Simulation summary

r2SCAN+D3(BJ) run on HfTi2S2Se4 [P3m1, No. 156], in the unit cell of HfZr2S2Se4 finished: elastic constant C33 = 18.68 GPa, polycrystalline Poisson's ratio ν (Hill average) = 0.147